First-principles data

HSE06 on r2SCAN geometries run on amorphous Ga₂O₃ (a-Ga₂O₃), Ga atom (with a share of the trapped electrons; neighbours O at 1.85, 1.88 and 1.92 Å; nearest metal Ga at 2.42 Å; 2.95 Å from the defect) at interstitial H (charge -1; as a hydroxyl; nearest metals Ga at 2.4 Å, Ga at 2.5 Å, Ga at 2.8 Å, Ga at 3.0 Å and Ga at 3.0 Å) (remark: such values missed their lab check; a learned potential made the glass; metals trap two of the electrons; includes a lasting rearrangement of the glass; the sign means little, as η is near 1) finished: ⁷¹Ga quadrupolar coupling constant C_Q = -21.7 MHz, quadrupolar asymmetry parameter ηQ = 0.93
LAK on r2SCAN geometries run on a-InGaZnO (In:Ga:Zn = 1:4:1), Ga atom (bonded to 4 O; 3.08 Å from the defect) at an O vacancy holding one H (charge +1; as H on metal; the missing O was bonded to 1 In and 2 Ga; nearest metals Ga at 2.0 Å, In at 2.1 Å, Ga at 2.2 Å, Ga at 3.1 Å and In at 3.6 Å) (remark: such values missed their lab check; a learned potential made the glass) finished: ⁷¹Ga quadrupolar coupling constant C_Q = 21.6 MHz
r2SCAN run on a-In-Ga-O (cation ratio In:Ga = 1:5), Ga atom (bonded to 4 O; 3.71 Å from the defect) (the higher in coupling of 2 such) at interstitial H (charge +1; as a hydroxyl; nearest metals Ga at 2.5 Å, Ga at 2.6 Å, In at 2.8 Å, Ga at 2.8 Å and In at 2.9 Å) (remark: such values missed their lab check; a learned potential made the glass) finished: ⁷¹Ga quadrupolar coupling constant C_Q = 7.9 MHz, quadrupolar asymmetry parameter ηQ = 0.59
LAK on r2SCAN geometries run on a-In-Ga-O (cation ratio In:Ga = 2:1), Ga atom (with a share of the trapped electrons; neighbours O at 1.90, 1.92 and 1.92 Å; nearest metal Ga at 2.60 Å; 2.77 Å from the defect) at an O vacancy holding one H (charge -1; as H on metal; the missing O was bonded to 1 In and 2 Ga; nearest metals Ga at 1.8 Å, Ga at 2.0 Å, In at 2.4 Å, Ga at 2.8 Å and In at 3.1 Å) (remark: such values missed their lab check; a learned potential made the glass; it may ionize in a larger cell; metals trap two of the electrons, and in HSE06 such forms are almost never as stable as charge +1; the sign means little, as η is near 1) finished: ⁷¹Ga quadrupolar coupling constant C_Q = -17.2 MHz, quadrupolar asymmetry parameter ηQ = 0.94
HSE06 on r2SCAN geometries run on a-InGaZnO (In:Ga:Zn = 2:3:1), Ga atom (neighbours O at 1.81, 1.83, 1.83 and 1.84 Å; nearest metal In at 2.94 Å; 3.94 Å from the defect) at an O vacancy (charge +2; the missing O was bonded to 1 In and 2 Ga; nearest metals Ga at 2.2 Å, In at 2.2 Å, Ga at 2.8 Å, Zn at 3.0 Å and In at 3.1 Å) (remark: such values missed their lab check; a learned potential made the glass) finished: ⁷¹Ga quadrupolar coupling constant C_Q = -15.9 MHz, quadrupolar asymmetry parameter ηQ = 0.52
r2SCAN run on amorphous Ga-Zn oxide (Ga:Zn = 1:1), Ga atom (bonded to 4 O; 3.84 Å from the defect) at an O vacancy holding one H (charge -1; as H on metal; the missing O was bonded to 1 Ga and 2 Zn; nearest metals Zn at 1.5 Å, Zn at 2.1 Å, Ga at 2.7 Å, Ga at 2.9 Å and Ga at 3.4 Å) (remark: such values missed their lab check; a learned potential made the glass; metals trap two of the electrons) finished: ⁷¹Ga quadrupolar coupling constant C_Q = -17.5 MHz, quadrupolar asymmetry parameter ηQ = 0.72
r2SCAN run on a-InGaZnO (In:Ga:Zn = 3:1:1), Ga atom (bonded to 5 O at 1.85 to 2.00 Å), defect-free, melt-quenched sample 7 (remark: such values missed their lab check; a learned potential made the glass) finished: ⁷¹Ga quadrupolar coupling constant C_Q = -24.5 MHz, quadrupolar asymmetry parameter ηQ = 0.81
HSE06 on r2SCAN geometries run on a-Ga-Zn-O (cation ratio Ga:Zn = 1:2), Ga atom (bonded to 4 O; 3.85 Å from the defect) at an O vacancy holding one H (charge -1; as H on metal; the missing O was bonded to 1 Ga and 2 Zn; nearest metals Zn at 1.4 Å, Ga at 1.6 Å, Zn at 2.3 Å, Zn at 3.2 Å and Zn at 3.3 Å) (remark: such values missed their lab check; a learned potential made the glass; metals trap two of the electrons, and in HSE06 such forms are almost never as stable as charge +1) finished: ⁷¹Ga quadrupolar coupling constant C_Q = -11.4 MHz
r2SCAN run on a-In-Ga-O (cation ratio In:Ga = 1:1), Ga atom (bonded to 4 O at 1.81 to 1.88 Å), defect-free, melt-quenched sample 6 (remark: such values missed their lab check; a learned potential made the glass) finished: ⁷¹Ga quadrupolar coupling constant C_Q = -14.1 MHz, quadrupolar asymmetry parameter ηQ = 0.72
HSE06 on r2SCAN geometries run on amorphous In-Ga-Zn oxide (In:Ga:Zn = 1:3:6), Ga atom (bonded to 4 O at 1.80 to 1.88 Å), defect-free, quenched sample 7 (remark: such values missed their lab check; a learned potential made the glass) finished: ⁷¹Ga quadrupolar coupling constant C_Q = -15.2 MHz
LAK on r2SCAN geometries run on a-Ga-Zn-O (cation ratio Ga:Zn = 1:5), Ga atom (bonded to 4 O; 3.87 Å from the defect) at an O vacancy holding one H (charge +1; as H on metal; the missing O was bonded to 1 Ga and 2 Zn; nearest metals Zn at 1.7 Å, Zn at 1.9 Å, Ga at 2.4 Å, Zn at 2.8 Å and Zn at 2.8 Å) (remark: such values missed their lab check; a learned potential made the glass) finished: ⁷¹Ga quadrupolar coupling constant C_Q = 7.0 MHz
LAK on r2SCAN geometries run on a-InGaZnO (In:Ga:Zn = 1:3:2), Ga atom (bonded to 4 O; 2.31 Å from the defect) at interstitial H (charge -1; as a hydroxyl; nearest metals Ga at 2.3 Å, Zn at 2.5 Å, Zn at 3.0 Å, In at 3.2 Å and Zn at 3.4 Å) (remark: such values missed their lab check; a learned potential made the glass; metals trap two of the electrons, and in HSE06 such forms are almost never as stable as charge +1) finished: ⁷¹Ga quadrupolar coupling constant C_Q = 6.1 MHz
HSE06 on r2SCAN geometries run on a-Ga-Zn-O (cation ratio Ga:Zn = 5:1), Ga atom (with a share of the trapped electrons; neighbours O at 1.90, 1.91 and 1.97 Å; nearest metal Zn at 2.46 Å; 2.39 Å from the defect) at interstitial H (charge -1; as a hydroxyl; nearest metals Ga at 2.4 Å, Ga at 2.5 Å, Zn at 2.8 Å, Ga at 2.9 Å and Ga at 3.0 Å) (remark: such values missed their lab check; a learned potential made the glass; metals trap two of the electrons; includes a lasting rearrangement of the glass) finished: ⁷¹Ga quadrupolar coupling constant C_Q = -31.8 MHz, quadrupolar asymmetry parameter ηQ = 0.32
r2SCAN run on a-InGaZnO (In:Ga:Zn = 2:1:2), Ga atom (bonded to 4 O; 3.56 Å from the defect) at an O vacancy holding one H (charge +1; as H on metal; the missing O was bonded to 1 In, 1 Ga and 1 Zn; nearest metals Ga at 1.9 Å, Zn at 2.2 Å, Zn at 2.7 Å, In at 3.0 Å and Ga at 3.7 Å) (remark: such values missed their lab check; a learned potential made the glass) finished: ⁷¹Ga quadrupolar coupling constant C_Q = 16.0 MHz, quadrupolar asymmetry parameter ηQ = 0.26
r2SCAN run on amorphous InGaZnO₄ (a-InGaZnO₄), Ga atom (bonded to 5 O; 3.59 Å from the defect) at an O vacancy holding one H (charge -1; as H on metal; the missing O was bonded to 1 In, 1 Ga and 1 Zn; nearest metals Ga at 1.7 Å, Zn at 1.7 Å, In at 2.4 Å, Ga at 2.6 Å and In at 2.9 Å) (remark: such values missed their lab check; a learned potential made the glass; it may ionize in a larger cell; metals trap two of the electrons, and in HSE06 such forms are almost never as stable as charge +1; the sign means little, as η is near 1) finished: ⁷¹Ga quadrupolar coupling constant C_Q = -10.8 MHz, quadrupolar asymmetry parameter ηQ = 0.93
HSE06 on r2SCAN geometries run on amorphous In-Ga oxide (In:Ga = 3:1), Ga atom (bonded to 4 O; 3.53 Å from the defect) at an O vacancy (charge 0; the missing O was bonded to 2 In and 1 Ga; nearest metals In at 1.6 Å, Ga at 1.6 Å, In at 2.3 Å, In at 3.2 Å and Ga at 3.5 Å) (remark: such values missed their lab check; a learned potential made the glass; the sign means little, as η is near 1) finished: ⁷¹Ga quadrupolar coupling constant C_Q = 10.8 MHz
r2SCAN run on amorphous Ga-Zn oxide (Ga:Zn = 2:1), Ga atom (bonded to 4 O at 1.81 to 1.94 Å) (the higher in coupling of 2 such), defect-free, quenched sample 7 (remark: such values missed their lab check; a learned potential made the glass) finished: ⁷¹Ga quadrupolar coupling constant C_Q = 21.2 MHz, quadrupolar asymmetry parameter ηQ = 0.63
LAK on r2SCAN geometries run on amorphous In-Ga-Zn oxide (In:Ga:Zn = 1:2:1), Ga atom (bonded to 4 O; 2.24 Å from the defect) at interstitial H (charge -1; as a hydroxyl; nearest metals Zn at 2.2 Å, Ga at 2.2 Å, In at 2.7 Å, Zn at 2.8 Å and Ga at 3.1 Å) (remark: such values missed their lab check; a learned potential made the glass; metals trap two of the electrons, and in HSE06 such forms are almost never as stable as charge +1) finished: ⁷¹Ga quadrupolar coupling constant C_Q = -19.4 MHz
r2SCAN run on a-InGaZnO (In:Ga:Zn = 2:1:1), Ga atom (bonded to 4 O; 3.89 Å from the defect) at an O vacancy with one H 3.7 Å away (charge -1; as H on metal; the missing O was bonded to 1 In, 1 Ga and 1 Zn; the metals nearest to the vacant site are In at 2.2 Å, In at 2.6 Å, Ga at 3.3 Å, Zn at 3.6 Å and Ga at 3.8 Å) (remark: such values missed their lab check; a learned potential made the glass; it may ionize in a larger cell; metals trap two of the electrons, and in HSE06 such forms are almost never as stable as charge +1; includes a lasting rearrangement of the glass) finished: ⁷¹Ga quadrupolar coupling constant C_Q = -19.5 MHz, quadrupolar asymmetry parameter ηQ = 0.59
r2SCAN run on a-InGaZnO (In:Ga:Zn = 3:2:1), Ga atom (bonded to 5 O; 3.36 Å from the defect) at interstitial H (charge -1; as H on metal; nearest metals In at 1.8 Å, In at 1.9 Å, Ga at 2.9 Å, Ga at 3.0 Å and Ga at 3.1 Å) (remark: such values missed their lab check; a learned potential made the glass; usually not the lowest form at this charge; includes a lasting rearrangement of the glass) finished: ⁷¹Ga quadrupolar coupling constant C_Q = 4.9 MHz, quadrupolar asymmetry parameter ηQ = 0.80
HSE06 on r2SCAN geometries run on amorphous In-Ga oxide (In:Ga = 1:2), Ga atom (neighbours O at 1.86, 1.87 and 1.89 Å; H at 1.52 Å; nearest metal Ga at 3.03 Å; 1.52 Å from the defect) at an O vacancy holding one H (charge -1; as H on metal; the missing O was bonded to 3 Ga; nearest metals Ga at 2.0 Å, Ga at 2.0 Å, Ga at 2.6 Å, In at 3.2 Å and Ga at 3.3 Å) (remark: such values missed their lab check; a learned potential made the glass; metals trap two of the electrons, and in HSE06 such forms are almost never as stable as charge +1) finished: ⁷¹Ga quadrupolar coupling constant C_Q = -28.4 MHz, quadrupolar asymmetry parameter ηQ = 0.07
HSE06 on r2SCAN geometries run on a-InGaZnO (In:Ga:Zn = 1:1:2), Ga atom (bonded to 4 O at 1.81 to 1.90 Å), defect-free, melt-quenched sample 8 (remark: such values missed their lab check; a learned potential made the glass) finished: ⁷¹Ga quadrupolar coupling constant C_Q = -19.9 MHz
r2SCAN run on a-InGaZnO (In:Ga:Zn = 4:1:1), Ga atom (bonded to 5 O at 1.83 to 2.08 Å), defect-free, melt-quenched sample 5 (remark: such values missed their lab check; a learned potential made the glass) finished: ⁷¹Ga quadrupolar coupling constant C_Q = 15.3 MHz, quadrupolar asymmetry parameter ηQ = 0.48